Simulation summary

With r2SCAN meta-GGA, we obtain for Ta₂Ge [I4/mcm] (lattice fixed to that of Hf₂Ge) a (ρλ)_c of 11.58 10⁻¹⁶ Ω m². With DFT-LDA, we obtain for LaAuSi [Pmma] a density of electronic states g(E) within roughly 0.2 eV on either side of the Fermi level of 0.637 states/eV per atom. Calculations on Zr₂Co [I4/mcm] with EAM (force field) (remark: doubtful: it relaxed to a cell whose proportions differ from the given one's by over 8%) yield a lowest ω_opt(Γ) (< 0 if imaginary) of 103.7 cm-1. Calculations on iron dioxide [P4₂nm] (uniaxial strain ε = +1.6% along [100]) with HSE06 hybrid DFT yield a calculated band gap of 1.3 eV. With MACE-MPA-0 (machine-learned potential), we obtain for HfTa₂Ge₂Si₄ [C222] a bulk modulus of 194 GPa. With r2SCAN meta-GGA, we obtain for Ga₄PAs₂Sb [I-42m] a volume per atom of 23 Å^3/atom. With PET-MAD-S 1.6 (machine-learned potential), we obtain for wurtzite beryllium telluride [P6₃mc] (+1.2% isotropic strain within the (0001) plane) a strain-induced change in total energy of 2.638 meV/atom and a half-trace of the in-plane stress tensor (compression negative) of 1.516 GPa. With r2SCAN meta-GGA, we obtain for Mg2HgZn2O5 [R3m] (at 3 GPa) a volumetric strain of -2.263 %. With DFT-LDA, we obtain for V₄GaSnC₂ [P-6m2] a volume per atom of 12 Å^3/atom. Calculations on Ni6BSn2 [Fm-3m] with DFT-LDA yield a density of electronic states g(E) within roughly 0.2 eV on either side of the Fermi level of 0.664 states/eV per atom. Calculations on Sn3Si2 [I41/amd] with r2SCAN meta-GGA (remark: without LO-TO splitting) yield a maximum zone-center phonon frequency (no LO-TO splitting) of 385 cm-1. With DFT (PBEsol), we obtain for Ni₂Si₃ [P6₃/mmc] a room-temperature resistivity of 9 μΩ·cm.